Calculated properties

1. cubic Re3WNb2Ta2 [#224], (321) slab: DFT (r2SCAN) surface energy γ 3.53 J m⁻²
2. triclinic TcCdY6Si8O28 [#1]: hybrid DFT (HSE06) calculated band gap Eg 3.72 eV
3. monoclinic Fe2Ni13O16 [#12]: hybrid DFT (HSE06) heat of formation -1.50 eV per atom
4. orthorhombic Al2GaBeGeN5 [#20], (101) slab: DFT (r2SCAN) ionisation energy 5.84 eV
5. orthorhombic Al2OsFeTa2 [#63]: DFT (r2SCAN) magnetic moment 0.38 Bohr magnetons per atom
6. monoclinic Zn24Ir24B [#6], slab: large: RPBE (remark: −0.79 eV on another face) difference in adsorption energy (Cl minus OH) calculated with the RPBE functional -1.01 eV
7. orthorhombic calcium metatantalate [#60]: DFT (r2SCAN) energy gain upon hole self-trapping 0.75 eV, ε_STH − ε_VBM 2.14 eV
8. Mn2Ti2F15 [P21]: r²SCAN+U+rVV10 heat of formation -3.08 eV per atom
9. cubic Ga2Ta3N [#213], (210) slab: DFT (r2SCAN) work function 4.11 eV
10. hexagonal Al3Zr5C [#193]: DFT (r2SCAN) heat of formation -0.57 eV per atom
11. Ti15WO32 [Fmmm], no spin: r²SCANh cell volume per atom 10.4 Å³/atom
12. hexagonal Ta3TiS6 [#182]: r²SCAN+rVV10 maximum magnetic moment on an individual atom 0.89 μ_B, magnitude of the spin polarization at the Fermi level 94 %, energy of the lowest non-ferromagnetic order relative to the ferromagnetic state 6 meV per magnetic atom
13. orthorhombic Sn3TiO8 [#71]: r²SCANh calculated band gap Eg 3.48 eV
14. orthorhombic Ta3TiSi2 [#65], (021) slab: DFT (r2SCAN) surface energy γ 2.65 J m⁻²
15. orthorhombic PtSbAs [#61], (100) slab: r²SCAN+rVV10 work function 4.98 eV
16. trigonal Zr5Al6Nd23N24 [#164]: DFT (r2SCAN) (remark: 4f moments left out) magnetic moment 0.00 Bohr magnetons per atom
17. cubic MgCs6Ge8 [#205], (221) slab: DFT (r2SCAN) (remark: may be polar) surface energy γ 0.24 J m⁻²
18. orthorhombic magnesium orthogermanate [#62], Cl in an interstitial position (Cl(i)): r²SCAN, against HSE06's band edges donor level below the CBM 2.74 eV, depth of the defect's deepest level from the nearer band edge 2.73 eV
19. rhombohedral V4CoLiO8 [#166]: DFT (r2SCAN) heat of formation -2.44 eV per atom
20. tetragonal Ba7Cs3N [#127]: r²SCAN+rVV10 mass per unit volume 3.16 g/cm3, E_coh 2.07 eV per atom
21. tetragonal Al3CuP2Se2 [#115]: DFT (r2SCAN) ion-clamped dielectric constant (r²SCAN) 7.15
22. triclinic UY7Tl4Cl28 [#1]: r²SCAN+rVV10 modulus of rigidity 8 GPa, Young's modulus (Y) 23 GPa
23. monoclinic GdAg4Ir3S8O32 [#12], (100) slab: DFT (r2SCAN) (remark: perhaps lowered by a distortion) surface energy γ 0.60 J m⁻²
24. monoclinic RuZrRhScTe2 [#11], (10-1) slab: DFT (r2SCAN) molecular CH4 adsorption energy (DFT, r2SCAN) -0.31 eV